Relaxed structures from a DFT study of WCl5 adsorbed on Si(110), with one H on each top Si atom

They can include metastable forms and reference structures, such as a clean host or a free molecule. Learned potentials proposed many of the starting structures, and made any amorphous part.

A slab (Cl5H24Si60W, net moment 1 μB), relaxed in r2SCAN+rVV10 with the first 24 atoms held:
90
Lattice="11.531 0 0 0 10.8715 0 0 0 31" pbc="T T F"
H 0 0.874 5
H 3.844 0.874 5
H 7.687 0.874 5
H 1.922 3.203 5
H 5.766 3.203 5
H 9.609 3.203 5
H 0 6.309 5
H 3.844 6.309 5
H 7.687 6.309 5
H 1.922 8.639 5
H 5.766 8.639 5
H 9.609 8.639 5
Si 0 0 6.214
Si 3.844 0 6.214
Si 7.687 0 6.214
Si 1.922 4.077 6.214
Si 5.766 4.077 6.214
Si 9.609 4.077 6.214
Si 0 5.436 6.214
Si 3.844 5.436 6.214
Si 7.687 5.436 6.214
Si 1.922 9.513 6.214
Si 5.766 9.513 6.214
Si 9.609 9.513 6.214
Si 3.846 1.359 8.129
Si 7.687 1.358 8.131
Si 11.529 1.359 8.129
Si 1.922 2.715 8.126
Si 5.768 2.718 8.13
Si 9.607 2.718 8.129
Si -0.001 6.797 8.124
Si 3.845 6.797 8.124
Si 7.687 6.793 8.134
Si 1.922 8.155 8.129
Si 5.768 8.154 8.129
Si 9.607 8.154 8.129
Si 3.849 0 10.048
Si 11.526 0 10.048
Si 1.922 4.074 10.041
Si 0 5.433 10.036
Si 3.844 5.433 10.037
Si 1.922 9.519 10.045
Si 5.771 9.512 10.048
Si 9.604 9.512 10.048
Si 7.687 0.007 10.057
Si 5.767 4.075 10.051
Si 9.608 4.075 10.051
Si 7.688 5.435 10.06
Si 0.003 6.796 11.946
Si 3.841 6.796 11.947
Si 3.847 1.358 11.968
Si 7.687 1.359 11.99
Si 11.528 1.357 11.968
Si 1.922 2.708 11.955
Si 5.766 2.725 11.979
Si 9.609 2.725 11.978
Si 7.688 6.794 11.989
Si 1.922 8.158 11.96
Si 5.763 8.153 11.966
Si 9.611 8.153 11.967
Si 1.922 4.076 13.857
Si 5.743 4.091 13.9
Si 9.633 4.091 13.899
Si 0.021 5.439 13.855
Si 3.824 5.439 13.856
Si 7.688 5.404 13.9
Si 1.922 9.518 13.877
Si 5.757 9.511 13.881
Si 9.618 9.511 13.882
Si 7.687 10.847 13.898
Si 0.002 10.862 13.879
Si 3.842 10.862 13.878
H 0.08 6.342 15.04
H 3.764 6.342 15.041
H 7.687 0.847 15.114
H 0.003 0.863 15.093
H 3.841 0.863 15.092
H 1.922 3.215 15.08
H 5.717 3.201 15.097
H 9.66 3.2 15.096
H 7.688 6.28 15.137
H 1.922 8.645 15.09
H 5.732 8.617 15.078
H 9.64 8.618 15.08
Cl 5.489 6.135 17.257
Cl 9.887 6.171 17.256
Cl 7.705 3.924 17.356
Cl 7.671 8.391 17.361
W 7.688 6.157 17.865
Cl 7.688 6.155 20.055

A slab (Cl5H24Si60W, net moment 1 μB), relaxed in r2SCAN+rVV10 with the first 24 atoms held:
90
Lattice="11.531 0 0 0 10.8715 0 0 0 31" pbc="T T F"
H 0 0.874 5
H 3.844 0.874 5
H 7.687 0.874 5
H 1.922 3.203 5
H 5.766 3.203 5
H 9.609 3.203 5
H 0 6.309 5
H 3.844 6.309 5
H 7.687 6.309 5
H 1.922 8.639 5
H 5.766 8.639 5
H 9.609 8.639 5
Si 0 0 6.214
Si 3.844 0 6.214
Si 7.687 0 6.214
Si 1.922 4.077 6.214
Si 5.766 4.077 6.214
Si 9.609 4.077 6.214
Si 0 5.436 6.214
Si 3.844 5.436 6.214
Si 7.687 5.436 6.214
Si 1.922 9.513 6.214
Si 5.766 9.513 6.214
Si 9.609 9.513 6.214
Si 0.005 1.359 8.129
Si 3.844 1.358 8.132
Si 7.682 1.359 8.129
Si 1.926 2.72 8.131
Si 5.761 2.72 8.132
Si 9.609 2.712 8.123
Si 0.002 6.799 8.12
Si 3.844 6.79 8.142
Si 7.685 6.799 8.12
Si 1.927 8.154 8.129
Si 5.761 8.154 8.129
Si 9.609 8.156 8.129
Si 9.609 4.074 10.034
Si 0.001 5.432 10.027
Si 7.687 5.432 10.027
Si 1.932 9.51 10.05
Si 5.756 9.51 10.05
Si 9.609 9.524 10.043
Si 0.01 10.869 10.046
Si 7.677 10.87 10.046
Si 3.844 0.012 10.063
Si 1.924 4.076 10.056
Si 5.763 4.076 10.056
Si 3.844 5.437 10.079
Si 9.609 2.695 11.937
Si 7.693 6.8 11.928
Si 11.526 6.8 11.929
Si 0.007 1.353 11.967
Si 3.844 1.359 12.002
Si 7.681 1.354 11.967
Si 1.921 2.728 11.986
Si 5.765 2.729 11.987
Si 3.844 6.8 12.02
Si 1.917 8.156 11.974
Si 5.77 8.156 11.974
Si 9.609 8.162 11.954
Si 9.609 4.058 13.831
Si 7.728 5.441 13.829
Si 11.491 5.441 13.829
Si 1.88 4.093 13.915
Si 5.806 4.094 13.916
Si 3.842 5.38 13.925
Si 1.91 9.514 13.89
Si 5.779 9.514 13.89
Si 9.609 9.518 13.875
Si 3.844 10.844 13.911
Si 7.692 10.864 13.881
Si 11.527 10.864 13.88
H 7.846 6.36 14.993
H 11.373 6.359 14.994
H 3.845 0.848 15.123
H 7.698 0.87 15.09
H 11.521 0.87 15.09
H 1.841 3.205 15.113
H 5.846 3.204 15.112
H 9.609 3.211 15.063
H 1.877 8.614 15.082
H 5.81 8.615 15.082
H 9.609 8.643 15.087
H 3.84 6.24 15.22
Cl 1.631 6.138 16.977
Cl 6.055 6.144 16.971
Cl 3.841 8.472 17.326
Cl 3.846 3.831 17.377
W 3.844 6.152 17.441
Cl 3.856 6.189 19.675

A slab (Cl5H24Si60W, net moment 1 μB), relaxed in r2SCAN+rVV10 with the first 24 atoms held:
90
Lattice="11.531 0 0 0 10.8715 0 0 0 31" pbc="T T F"
H 0 0.874 5
H 3.844 0.874 5
H 7.687 0.874 5
H 1.922 3.203 5
H 5.766 3.203 5
H 9.609 3.203 5
H 0 6.309 5
H 3.844 6.309 5
H 7.687 6.309 5
H 1.922 8.639 5
H 5.766 8.639 5
H 9.609 8.639 5
Si 0 0 6.214
Si 3.844 0 6.214
Si 7.687 0 6.214
Si 1.922 4.077 6.214
Si 5.766 4.077 6.214
Si 9.609 4.077 6.214
Si 0 5.436 6.214
Si 3.844 5.436 6.214
Si 7.687 5.436 6.214
Si 1.922 9.513 6.214
Si 5.766 9.513 6.214
Si 9.609 9.513 6.214
Si -0.001 1.359 8.129
Si 3.845 1.359 8.129
Si 7.687 1.359 8.13
Si 1.922 2.717 8.128
Si 5.766 2.717 8.129
Si 9.609 2.717 8.129
Si 0 6.796 8.127
Si 3.844 6.796 8.127
Si 7.687 6.796 8.127
Si 1.922 8.155 8.129
Si 5.766 8.155 8.13
Si 9.609 8.155 8.13
Si 3.846 0.001 10.049
Si 11.529 0.001 10.049
Si 1.922 4.075 10.047
Si 5.766 4.076 10.048
Si 9.609 4.076 10.048
Si 0 5.434 10.043
Si 3.844 5.434 10.043
Si 7.688 5.434 10.043
Si 1.922 9.516 10.047
Si 7.687 0.004 10.053
Si 5.768 9.514 10.05
Si 9.607 9.513 10.05
Si 3.847 1.356 11.971
Si 7.687 1.361 11.977
Si 11.528 1.356 11.971
Si 1.922 2.712 11.966
Si 5.765 2.723 11.973
Si 9.61 2.722 11.972
Si 0.001 6.797 11.957
Si 3.843 6.797 11.957
Si 7.688 6.792 11.962
Si 1.922 8.157 11.965
Si 5.767 8.154 11.97
Si 9.608 8.154 11.97
Si 1.922 4.082 13.871
Si 5.757 4.089 13.889
Si 9.618 4.089 13.888
Si 0.009 5.433 13.865
Si 3.835 5.433 13.866
Si 7.688 5.421 13.871
Si 1.922 9.519 13.88
Si 5.768 9.516 13.886
Si 9.607 9.516 13.886
Si 3.845 10.86 13.883
Si 7.687 10.863 13.889
Si 11.53 10.86 13.883
H 0 0.863 15.095
H 3.844 0.863 15.095
H 7.687 0.868 15.101
H 1.922 3.217 15.091
H 5.747 3.208 15.095
H 9.628 3.208 15.095
H 0.039 6.325 15.064
H 3.805 6.326 15.064
H 7.689 6.329 15.061
H 1.922 8.643 15.091
H 5.768 8.637 15.097
H 9.607 8.637 15.097
Cl 5.655 5.785 17.313
Cl 9.723 5.78 17.314
Cl 7.686 3.303 17.541
W 7.689 5.52 18.204
Cl 7.69 7.738 18.848
Cl 7.688 4.883 20.343

A slab (Cl5H24Si60W, net moment 1 μB), relaxed in r2SCAN+rVV10 with the first 24 atoms held:
90
Lattice="11.531 0 0 0 10.8715 0 0 0 31" pbc="T T F"
H 0 0.874 5
H 3.844 0.874 5
H 7.687 0.874 5
H 1.922 3.203 5
H 5.766 3.203 5
H 9.609 3.203 5
H 0 6.309 5
H 3.844 6.309 5
H 7.687 6.309 5
H 1.922 8.639 5
H 5.766 8.639 5
H 9.609 8.639 5
Si 0 0 6.214
Si 3.844 0 6.214
Si 7.687 0 6.214
Si 1.922 4.077 6.214
Si 5.766 4.077 6.214
Si 9.609 4.077 6.214
Si 0 5.436 6.214
Si 3.844 5.436 6.214
Si 7.687 5.436 6.214
Si 1.922 9.513 6.214
Si 5.766 9.513 6.214
Si 9.609 9.513 6.214
Si -0.001 1.359 8.128
Si 3.844 1.359 8.131
Si 7.687 1.359 8.129
Si 1.922 2.716 8.127
Si 5.766 2.718 8.131
Si 9.609 2.717 8.128
Si 0 6.795 8.13
Si 3.844 6.796 8.125
Si 7.687 6.795 8.128
Si 1.922 8.155 8.128
Si 5.766 8.155 8.128
Si 9.608 8.155 8.13
Si -0.001 0.001 10.047
Si 1.923 4.075 10.044
Si 9.609 4.075 10.048
Si 0 5.434 10.049
Si 3.844 5.433 10.038
Si 7.687 5.434 10.046
Si 1.922 9.516 10.046
Si 5.766 9.514 10.047
Si 9.608 9.515 10.05
Si 3.846 0.003 10.054
Si 7.686 0.004 10.052
Si 5.765 4.074 10.053
Si 0 1.361 11.967
Si 3.847 1.357 11.981
Si 7.684 1.364 11.974
Si 1.924 2.717 11.964
Si 5.764 2.73 11.987
Si 9.609 2.72 11.97
Si -0.001 6.793 11.969
Si 3.842 6.792 11.953
Si 7.689 6.791 11.964
Si 5.766 8.149 11.961
Si 1.921 8.151 11.959
Si 9.609 8.153 11.968
Si 1.921 4.086 13.872
Si 5.766 4.104 13.905
Si 9.61 4.086 13.881
Si 0.001 5.428 13.883
Si 3.838 5.438 13.869
Si 7.695 5.438 13.883
Si 1.915 9.514 13.872
Si 5.771 9.508 13.876
Si 9.609 9.52 13.88
Si 3.845 10.848 13.889
Si -0.001 10.864 13.875
Si 7.687 10.861 13.88
H 3.812 6.361 15.044
H 3.844 0.844 15.108
H 0.005 0.863 15.091
H 7.68 0.858 15.097
H 1.921 3.192 15.07
H 5.757 3.225 15.113
H 9.609 3.211 15.093
H 0.008 6.3 15.098
H 7.725 6.333 15.078
H 1.892 8.628 15.076
H 5.79 8.621 15.081
H 9.613 8.648 15.094
Cl 5.864 5.974 17.438
Cl 3.857 8.511 17.407
Cl 2.947 4.642 17.536
W 3.825 6.515 18.394
Cl 1.787 6.997 19.366
Cl 4.733 6.276 20.421
